Simulation summary

We ran GGA-PBEsol on CaNiO in P42/mmc and found that its formation enthalpy is -1.49 eV/atom.
When Mo2Ag2CuAl3 in P4mm, no. 99 is calculated with PET-OMat-S (machine-learned potential), the formation enthalpy is 0.12 eV/atom.
When Ir5Ni2Si2Ge2 in P3m1, no. 156 is calculated with r²SCAN, the formation enthalpy is -0.25 eV/atom.
When InAl2P2Bi in Imm2, no. 44 is calculated with HSE06, the formation enthalpy is -0.33 eV/atom.
We ran r²SCAN on In3As2Sb in Immm, no. 71 and found that its formation enthalpy is -0.11 eV/atom.
When Ir6ZnAl5 in Cmmm, no. 65 is calculated with LDA (remark: doubtful: it includes the strain energy of another functional's geometry), the formation enthalpy is -0.88 eV/atom.
When K4NiPtSe4 in Cm, no. 8 is calculated with GGA-PBEsol, the formation enthalpy is -0.82 eV/atom.
We ran GGA-PBEsol on MnRu2Co3 in C2/m, no. 12 (remark: doubtful) and found that its formation enthalpy is 0.14 eV/atom.
We ran HSE06 on AuAlO2 in Pna2_1, no. 33 and found that its formation enthalpy is -1.79 eV/atom.
We ran GGA-PBEsol on GaAl2Bi3 in P3m1, no. 156 and found that its formation enthalpy is 0.09 eV/atom.
When SrSiOSe2 in P2_12_12_1, no. 19 is calculated with MACE-MPA-0 (machine-learned potential), the formation enthalpy is -1.85 eV/atom.
When PtNiGeSi in Pm is calculated with SevenNet-0 (machine-learned potential), the formation enthalpy is -0.52 eV/atom.
When ordered BaMg0.5Hg0.5As2 in I-4m2, no. 119 is calculated with AM05 (remark: doubtful: it includes the strain energy of another functional's geometry), the formation enthalpy is -0.80 eV/atom.
We ran rSCAN on ordered BaAl1.5Ga0.5Se4 in Pm, no. 6 (remark: doubtful: it includes the strain energy of another functional's geometry) and found that its formation enthalpy is -1.46 eV/atom.
When ZnMg2S3 in P3m1, no. 156 is calculated with RPA@r²SCAN, the formation enthalpy is -1.54 eV/atom.
We ran HSE06 on AlIr2Cu21 in P2/m, no. 10 and found that its formation enthalpy is -0.02 eV/atom.